First-principles data

According to DFT (r2SCAN), YMgGa3 (Cmcm) has a wavelength (dip in reflectance) of 520 nm and a reflectance (dip in reflectance) of 44 %.

According to r2SCAN+rVV10, triclinic SnBSe3 (P1) has an elastic constant (C44) of 8.8 GPa, an elastic constant (C55) of 17.0 GPa, an elastic constant (C66) of 15.4 GPa, an elastic constant (C14) of -2.8 GPa, an elastic constant (C15) of 3.9 GPa and an elastic constant (C16) of 13.7 GPa.

At the DFT (r2SCAN) level, orthorhombic UO2Cl2 (Pnma) shows a mean Bader charge (U) of 2.94 e, a mean Bader charge (O) of -0.90 e and a mean Bader charge (Cl) of -0.57 e.

According to DFT (r2SCAN), triclinic Ti3Nb3Au (P-1) has a calculated band gap with spin-orbit coupling of 0.00 eV.

At the DFT (r2SCAN) level, MgNi9Ge2 (P4/mmm) shows an absorption of a small sphere in water (400 to 700 nm) of 16 μm²/μm³ and an absorption of a small sphere in water (700 to 1350 nm) of 2.9 μm²/μm³.

According to r2SCAN+U, monoclinic AgNiP4O12 (C2/c) has an elastic constant (C44) of 54.1 GPa, an elastic constant (C55) of 31.5 GPa, an elastic constant (C66) of 29.2 GPa, an elastic constant (C15) of 0.4 GPa, an elastic constant (C25) of -8.4 GPa and an elastic constant (C35) of -11.3 GPa.

According to DFT (r2SCAN), tetragonal SrCa5Zn4 (P4/mmm) has a mean Bader charge (Ca) of 1.21 e and a mean Bader charge (Zn) of -1.49 e.

According to r2SCAN+rVV10, monoclinic C6H4N3NaO3S (P2_1/c) has a quadrupole coupling size (S) of 2.74 MHz and a highest NQR line (S) of 1.52 MHz.

At the DFT (r2SCAN) level, orthorhombic Na4SrCl6 (Cmcm) shows an electrons per atom (filled shells, Cl 3p) of 5.8 and a band centre from the valence band top (filled shells, Cl 3p) of -0.98 eV.

According to DFT (r2SCAN), tetragonal Ta4Rh5In (P4/mmm) has a field gradient Vzz (In) of -3.10 ×10²¹ V/m², a field gradient's asymmetry (In) of 0.00, a quadrupole coupling size (In) of 57.9 MHz and a highest NQR line (In) of 9.66 MHz.

At the r2SCAN+rVV10 level, AgCr2Te4 (Fd-3m) shows a reflectance (450 nm) of 35 %, a reflectance (550 nm) of 33 %, a reflectance (633 nm) of 32 % and a reflectance (650 nm) of 32 %.

At the DFT (r2SCAN) level, Na2YScO4 (P2/m) shows a distance to the next valence band of 0.00 eV.